DFT results

| crystal | symmetry | functional | mean distance from the Cu site to its 2 nearest neighbours [Å] |
|---|---|---|---|
| copper aluminium disulphide (CuAlS2) | C2 | PBEsol | 2.136 |
| CuNCO | P21/m | r2SCAN+D3(BJ) | 1.856 |